ωB97M-V/SMD//B3LYP-D4 gives H₂O₂ oxidation of the Ge–Ge linkage of GeH(GeH₃)₂-GeH₃ (a molecular model of germanium) in water (3 extra explicit waters, c(etchant) = 1 mol/L, oxidation in one step) (remark: this method missed its lab check; the change with temperature is unreliable; ωB97M-V's barriers for Ge and SiGe are far above those from measured etch rates) a log10 k (Eyring, per bond, k in s⁻¹, 80 °C, 1 M etchant) of -14.6.